Computed values

Formula  Symmetry  Case  experimental value  Functional  Remark  Calculated E_gap [eV]
AsGaRa  P3m1  (11-20) surface plane, 8.7 Å thick film  -  GGA-PBEsol  doubtful: the gap is so narrow that the bands may be crossed or inverted  0.13
Hf5VRu4  P4/mmm  (110) surface, 9.1 Å film  -  HSE  -  0.00
Cu3Ni6SbSn2  P-3m1  (10-10) surface plane, 7.2 Å thick film  -  r²SCAN  -  0.00
Al3RhSc3Sn2  -  (10-10)-oriented film, ~12 Å thick, indexed on the ordered crystal's axes, outermost Sc replaced by Lu  -  HSE  -  0.00
AlCoIr2  P3m1  -  -  HSE  -  0.00
AlCuMnPt  -  (110)-oriented film, ~11 Å thick, outermost Al replaced by Cd  -  r²SCAN  -  0.00
Fe4Ni5Pd4  -  (100)-oriented film, ~9 Å thick, indexed on the ordered crystal's axes, outermost Fe replaced by Mn  -  HISS  -  0.00
BaTlAs  P3m1  (11-20) surface, 9.2 Å film  -  HSE  -  1.10
CrCu3Pd3  P6_3/m  (0001) surface plane, 4.4 Å thick film  -  HSE  not the ground state  0.00
Co2Mn  Cmcm  -  -  HSE  -  0.00
Ca2Pb  Pnma  (100) surface, 11.0 Å film  bulk Ca2Pb (PbCl2 type, Pnma): band gap = 0.46 eV  DFT-LDA  -  0.34
Cu4MnTe4  I-42m  (001) surface plane, 5.9 Å thick film  -  HSE  -  0.00